First-principles data

When the point defect Li_Mn in AlB2-type MnB2 (space group P6/mmm) (sublattice concentration 1/8) is calculated with PBEsol+DMFT (remark: not the ground state), the maximum long-time d-shell magnetic moment in the paramagnetic phase is 1.903 Bohr magnetons and the maximum equal-time d-shell moment is 2.532 Bohr magnetons. When the neutral point defect V_Pt (site 3 of 5) in Ti3MnPt12 (space group P4/mmm) (supercell of 32 atoms) is calculated with PBEsol+DMFT, the maximum long-time d-shell magnetic moment in the paramagnetic phase is 4.009 Bohr magnetons and the maximum equal-time d-shell moment is 4.093 Bohr magnetons. When Zr2FePd(110) surface (space group P4/mmm) (4.5-Å-thick slab) is calculated with PBEsol+DMFT, the maximum long-time d-shell magnetic moment in the paramagnetic phase is 0.281 Bohr magnetons, the maximum equal-time d-shell moment is 1.843 Bohr magnetons and the quasiparticle mass renormalisation is 1.167. We ran PBEsol+DMFT on half-Heusler TiPtGe (space group F-43m) and found that its maximum long-time d-shell magnetic moment in the paramagnetic phase is 0.067 Bohr magnetons and its maximum equal-time d-shell moment is 1.557 Bohr magnetons. We ran PBEsol+DMFT on the point defect H_O in CrGaB2O6 (space group R-3) (sublattice concentration 1/24) and found that its maximum long-time d-shell magnetic moment in the paramagnetic phase is 3.888 Bohr magnetons and its maximum equal-time d-shell moment is 3.946 Bohr magnetons. When V4AuAsN2 (space group P-6m2) is calculated with PBEsol+DMFT, the maximum long-time d-shell magnetic moment in the paramagnetic phase is 0.335 Bohr magnetons, the maximum equal-time d-shell moment is 1.870 Bohr magnetons and the quasiparticle mass renormalisation is 1.336. When the point defect Mn_Cu in stannite-type Cu2HgGeS4 (sublattice concentration 1/8) is calculated with PBEsol+DMFT, the maximum long-time d-shell magnetic moment in the paramagnetic phase is 4.752 Bohr magnetons and the maximum equal-time d-shell moment is 4.779 Bohr magnetons. We ran PBEsol+DMFT on A15 Cr3Rh and found that its maximum long-time d-shell magnetic moment in the paramagnetic phase is 0.557 Bohr magnetons and its maximum equal-time d-shell moment is 2.114 Bohr magnetons. When the point defect Bi_Mn in MgMnHfSe4 (space group Imma) (sublattice concentration 1/4) is calculated with PBEsol+DMFT, the maximum long-time d-shell magnetic moment in the paramagnetic phase is 4.798 Bohr magnetons and the maximum equal-time d-shell moment is 4.819 Bohr magnetons. We ran PBEsol+DMFT on the neutral point defect C_i in RuIrO4 (space group Cmmm) (supercell of 24 atoms) and found that its maximum long-time d-shell magnetic moment in the paramagnetic phase is 0.392 Bohr magnetons and its maximum equal-time d-shell moment is 1.533 Bohr magnetons. When Ni6In2N (space group Fm-3m) is calculated with PBEsol+DMFT, the maximum long-time d-shell magnetic moment in the paramagnetic phase is 0.066 Bohr magnetons and the maximum equal-time d-shell moment is 1.024 Bohr magnetons. When Ca2NbNi3As4 (space group C222) is calculated with PBEsol+DMFT, the maximum long-time d-shell magnetic moment in the paramagnetic phase is 0.257 Bohr magnetons and the maximum equal-time d-shell moment is 1.780 Bohr magnetons.